First-principles data

[isotropic Eliashberg theory in r2SCAN] ZrTi2N (Cmmm, orthorhombic): superconducting transition temperature from isotropic Eliashberg theory = 0.0 K